DFT results

crystal  space group  system  method  remark  result
CaFeIrP2  I-4m2  Sb substituting for P, 1 in 10  r²SCAN  -  density of states within about 0.4 eV of the Fermi energy 0.401 states/eV per atom
MnPd5As  P4/mmm, #123  neutral Pd monovacancy (VPd) (11-fold site), cell size N_atoms = 28  r²SCAN  -  density of states within about 0.4 eV of the Fermi energy 0.324 states/eV per atom; spin polarization near the Fermi level 20.88 %; total magnetic moment per cell 18.51 μB; largest on-site spin moment 4.368 μB
BaPtNiAl5  Imm2, #44  (100) facet, d_slab = 6.2 Å  PBEsol  -  density of states within about 0.2 eV of the Fermi energy 0.608 states/eV per atom
ZrAuCu4  F-43m, #216  neutral Au-on-Cu antisite defect (AuCu), 24-site supercell, all Δμ = 0 relative to the elemental phases  PBEsol  -  formation enthalpy 0.13 eV
ScAu2Al  Fm-3m  (110) surface, 4.6 Å film  r²SCAN+D3(BJ)  doubtful  density of states within about 0.2 eV of the Fermi energy 0.483 states/eV per atom
TiNiGe  Pnma  (010) surface, 7.4 Å film  r²SCAN  -  average nearest-neighbour interatomic distance 2.379 Å; slab thickness between the outermost nuclei 6.055 Å; shortest interatomic distance d_min 2.312 Å
TaFeB4  P6/mmm, #191  (11-20) facet, d_slab = 4.6 Å  PBEsol  -  density of states within about 0.2 eV of the Fermi energy 0.443 states/eV per atom; spin polarization near the Fermi level -8.12 %; largest on-site spin moment 1.096 μB
CaTa4O11  P6322  P substituting for O (site 3 of 3), 1 in 22  r²SCAN  -  total magnetic moment per cell 1 μB; largest on-site spin moment 0.533 μB